| Crystal | Symmetry | Method | Enthalpy of mixing ΔH_mix from the Pmm2 end members InGa3As4 and InGa3Sb4 [meV per atom] |
|---|---|---|---|
| Ga3InSb3As | Pmm2, orthorhombic | HSE06 | 26.05 |